Simulation summary

α-cristobalite SiO<sub>2</sub>(101) surface with 4.9 single silanol groups/nm², reaction O-SiH(NMe2)2* + glycol → O-SiH(NMe2)(OCH2CH2OH)* + HNMe2 (co-reactant's ligand exchange; following O-H* + SiH(NMe2)3 → O-SiH(NMe2)2* + HNMe2; the grafted Si is bonded to one O of the surface), cell area 1.63 nm² | r2SCAN+rVV10 | change in zero-point energy from the adsorbed initial state to the transition state: -0.01 eV | change in zero-point energy from the separated reactants to the transition state: -0.02 eV | ΔE<sub>ZPE</sub> for reactant adsorption before reaction: -0.01 eV | zero-point energy correction to the reaction energy (separated reactants to separated products): 0.02 eV
β-Si<sub>3</sub>N<sub>4</sub>(0001) (OH: 6.0 nm⁻², NH: 6.0 nm⁻²), etch step (*N)Si(OH)3 + H2O(g) → *NH + Si(OH)4(g) (H2O breaking the last Si-N back bond; once the site has reacted with 2 H2O), cell area 1.50 nm² | r2SCAN+rVV10 (remark: the reference surface relaxed to a lower form; the surface is metastable, as it has a lower form) | ΔE<sub>ZPE</sub>, adsorbed reactant to TS: -0.08 eV | ΔE<sub>ZPE</sub> of the transition state vs. separated reactants: 0.03 eV | ΔZPE_ads (before reaction): 0.11 eV | zero-point energy correction to the reaction energy from separated reactants to separated products: 0.02 eV